Calculated properties

- Bi-IV, biaxial ε∥ = -1%, (001) plane: GGA-PBE longest Bi bond length in the first coordination shell 3.753 Å, lattice strain perpendicular to the (001) planes 0.859 %